Simulation summary

Formula, Symmetry, Case, Theory, Remark, Substitution energy [eV]
Y2IrPt3Al4, P-4m2, "Ta substituting for Y, 1 in 8", TM, doubtful: it includes the strain energy of another functional's geometry, 3.15
SrPdAgGe2, I-4m2, "Ga substituting for Ge, 1 in 10", hybrid DFT (HSE06), -, -0.01
S2SeTeZn4, No. 6, "As replacing S (site 1 of 2), biaxially strained by -2.4% in the (001) plane ({10-10} in parent hexagonal indices), 1 out of 8 replaced", DFT (r2SCAN), doubtful: it includes the strain energy of another functional's geometry, 2.15
AsPd8V2, No. 2, "Au replacing Pd (next to 1 As), 1 out of 24", PET-OMat-S (machine-learned potential), -, 0.44
CdHgSeTe, No. 156, "P replacing Se (site 1 of 3), 1 out of 9", DFT (r2SCAN), -, 1.49
AuFeZn, No. 129, "Al replacing Fe, 1 out of 8", hybrid DFT (HSE06), -, -0.36
GaGeLaZn2, No. 67, "Ni replacing Ge, 1 out of 6", DFT (r2SCAN), -, 0.59
Pt3SnSr2, No. 166, "K replacing Sr, 1 out of 8", hybrid DFT (HSE06), -, 1.37
B2Nb3, No. 127, "Cd replacing Nb (12-fold site), 1 out of 18", r2SCAN+rVV10, -, 2.05
Al3Zn3Zr2, No. 47, "Hf replacing Zr, 1 out of 8", MACE-MPA-0 (machine-learned potential), -, 0.38
BeCl3Rb, No. 12, "K replacing Rb, 1 out of 6", hybrid DFT (HSE06), -, 0.11
C5TaTi4, No. 87, "F replacing C (next to 2 Ta and 4 Ti), 1 out of 15", DFT-PBEsol, -, -2.42